Computed values

In7P2As4Sb (Cm, no. 8), gallium substitutional on indium (site 7 of 7), 1 in 21 by B3PW91 (remark: doubtful: the k-mesh, or the interpolation on it, may be too coarse) -> calculated width of the largest electronic gap close to EF 0.566 eV, calculated highest occupied to lowest unoccupied eigenvalue gap 0.566 eV
palmierite-type Ba3Nb2O8 (R-3m) by HSE06 -> calculated width of the largest electronic gap close to EF 6.142 eV, calculated highest occupied to lowest unoccupied eigenvalue gap 6.142 eV
Mg2ZnAs2 (P3m1, no. 156), indium substitutional on zinc, 1 in 6 by HSE06 -> calculated width of the largest electronic gap close to EF 0.932 eV, calculated highest occupied to lowest unoccupied eigenvalue gap 0.000 eV
RbNaTeBr6 (P312, no. 149), neutral oxygen in an interstitial position, 27-atom cell by r2SCAN -> calculated width of the largest electronic gap close to EF 2.098 eV, calculated highest occupied to lowest unoccupied eigenvalue gap 2.098 eV